Computed values

Formula & Case & Theory & Remark & Log10 of the equilibrium fractional coverage by the intact molecule, ignoring reactions (250 °C) \\
\hline
amorphous HfO2 with 6.7 OH per nm² & AsH3 adsorbed, 1.19 nm² cell, gas at 10 Pa & transition-state theory on HSE06-D3(BJ)//r2SCAN+rVV10 & not checked against measurements; one patch of a glass that a learned potential made & -4.8 \\